Computed values

Calculations on Sc2TiN3 (I4/mmm) with r2SCAN+rVV10 yield a net moment of 0.00 μB per atom.